Computed values

Within r2SCAN, Be2ZnTe3 (Cc) is found to have a mean Bader basin volume (Zn) of 16.5 Å³, a mean Bader basin volume (Be) of 3.1 Å³ and a mean Bader basin volume (Te) of 41.4 Å³.
Within r2SCAN+rVV10, RhTlRbCl6 (P312) is found to have a mean Bader basin volume (Rb) of 28.5 Å³, a mean Bader basin volume (Tl) of 25.4 Å³, a mean Bader basin volume (Rh) of 13.0 Å³ and a mean Bader basin volume (Cl) of 31.8 Å³.
In4Ni15Zr (P4/mmm) was studied in r2SCAN, where its mean Bader basin volume (Zr) equals 11.9 Å³, its mean Bader basin volume (Ni) equals 12.3 Å³ and its mean Bader basin volume (In) equals 14.1 Å³.
Within r2SCAN, MgSr3H8 (P6_3mc) is found to have a mean Bader basin volume (Sr) of 18.4 Å³, a mean Bader basin volume (Mg) of 5.9 Å³ and a mean Bader basin volume (H) of 11.5 Å³.
Within r2SCAN, InLiP2O7 (P2_1) is found to have a mean Bader basin volume (Li) of 3.5 Å³, a mean Bader basin volume (In) of 11.3 Å³, a mean Bader basin volume (P) of 2.8 Å³ and a mean Bader basin volume (O) of 16.6 Å³.
Within r2SCAN, PtRh9W2 (P4/mmm) is found to have a mean Bader basin volume (W) of 12.8 Å³, a mean Bader basin volume (Rh) of 14.1 Å³ and a mean Bader basin volume (Pt) of 16.5 Å³.
ZnCo2Ta (Fm-3m) was studied in r2SCAN, where its mean Bader basin volume (Ta) equals 13.7 Å³, its mean Bader basin volume (Co) equals 13.0 Å³ and its mean Bader basin volume (Zn) equals 11.7 Å³.
Be2CaP2 (P-3m1) was studied in r2SCAN, where its mean Bader basin volume (Ca) equals 12.9 Å³, its mean Bader basin volume (Be) equals 2.4 Å³ and its mean Bader basin volume (P) equals 31.2 Å³.
Within r2SCAN+rVV10, BaAg2InTe4 (I-42m) is found to have a mean Bader basin volume (Ag) of 25.4 Å³, a mean Bader basin volume (Ba) of 28.1 Å³, a mean Bader basin volume (In) of 22.3 Å³ and a mean Bader basin volume (Te) of 39.6 Å³.
Within r2SCAN+U, NiP2O7 (P-1) is found to have a mean Bader basin volume (Ni) of 6.5 Å³, a mean Bader basin volume (P) of 2.8 Å³ and a mean Bader basin volume (O) of 13.9 Å³.
Al5Zr2Si (Pbam) was studied in r2SCAN, where its mean Bader basin volume (Zr) equals 15.8 Å³, its mean Bader basin volume (Al) equals 16.2 Å³ and its mean Bader basin volume (Si) equals 21.9 Å³.
ErSeO3Cl (Pnma) was studied in r2SCAN, where its mean Bader basin volume (Er) equals 12.9 Å³, its mean Bader basin volume (Se) equals 16.3 Å³, its mean Bader basin volume (Cl) equals 32.7 Å³ and its mean Bader basin volume (O) equals 15.5 Å³.
Within r2SCAN, Hf2Fe (I4/mcm) is found to have a mean Bader basin volume (Hf) of 17.4 Å³ and a mean Bader basin volume (Fe) of 19.5 Å³.
Within r2SCAN, RhCa2Sr (Cmcm) is found to have a mean Bader basin volume (Sr) of 27.0 Å³, a mean Bader basin volume (Ca) of 24.2 Å³ and a mean Bader basin volume (Rh) of 53.0 Å³.
Within r2SCAN, PdSrGeN (P4/nmm) is found to have a mean Bader basin volume (Sr) of 18.0 Å³, a mean Bader basin volume (Pd) of 19.4 Å³, a mean Bader basin volume (Ge) of 15.5 Å³ and a mean Bader basin volume (N) of 18.8 Å³.
SnCuCo2Ge (Pmma) was studied in r2SCAN, where its mean Bader basin volume (Co) equals 11.7 Å³, its mean Bader basin volume (Cu) equals 12.5 Å³, its mean Bader basin volume (Sn) equals 17.7 Å³ and its mean Bader basin volume (Ge) equals 15.8 Å³.
Na2S·5H2O (Cmcm) was studied in r2SCAN+rVV10, where its mean Bader basin volume (Na) equals 8.7 Å³, its mean Bader basin volume (O) equals 19.2 Å³, its mean Bader basin volume (H) equals 2.2 Å³ and its mean Bader basin volume (S) equals 33.0 Å³.
Au7Pd5Ca (Imm2) was studied in r2SCAN, where its mean Bader basin volume (Ca) equals 13.6 Å³, its mean Bader basin volume (Pd) equals 15.8 Å³ and its mean Bader basin volume (Au) equals 19.9 Å³.
IrK2Te3O12 (C2/m) was studied in r2SCAN, where its mean Bader basin volume (K) equals 22.4 Å³, its mean Bader basin volume (Ir) equals 12.2 Å³, its mean Bader basin volume (Te) equals 8.6 Å³ and its mean Bader basin volume (O) equals 14.4 Å³.
Within r2SCAN+U, WCrSr2O6 (I4/mmm) is found to have a mean Bader basin volume (Sr) of 15.7 Å³, a mean Bader basin volume (Cr) of 7.3 Å³, a mean Bader basin volume (W) of 9.3 Å³ and a mean Bader basin volume (O) of 12.3 Å³.
Within r2SCAN, NiP (Cmc21) is found to have a mean Bader basin volume (Ni) of 10.0 Å³ and a mean Bader basin volume (P) of 14.4 Å³.
GaInRb2Br6 (Fm-3m) was studied in r2SCAN+rVV10, where its mean Bader basin volume (Rb) equals 32.6 Å³, its mean Bader basin volume (In) equals 15.3 Å³, its mean Bader basin volume (Ga) equals 18.8 Å³ and its mean Bader basin volume (Br) equals 40.0 Å³.
Within r2SCAN, In3Ag3Sr (Pmmn) is found to have a mean Bader basin volume (Sr) of 20.8 Å³, a mean Bader basin volume (Ag) of 24.0 Å³ and a mean Bader basin volume (In) of 24.5 Å³.
LuP3O9 (Cc) was studied in r2SCAN, where its mean Bader basin volume (Lu) equals 12.1 Å³, its mean Bader basin volume (P) equals 2.8 Å³ and its mean Bader basin volume (O) equals 17.4 Å³.